Crystal  Symmetry  System  Functional  Result
(0 1 0) orthorhombic Y3C surface  Immm, #71  7.4 Å thick film  HSE06  work function 2.58 eV
orthorhombic SnPb2TeO4Br2  Amm2, #38  -  MACE-MPA-0 (machine-learned potential)  E_f -1.30 eV/atom